Simulation summary

VCp2 adsorbed on bare Cu(111), coverage 1.14 per nm², intact by r²SCAN+rVV10 => shortest bond length between an C atom of the adsorbate and an Cu atom of the surface 2.71 angstrom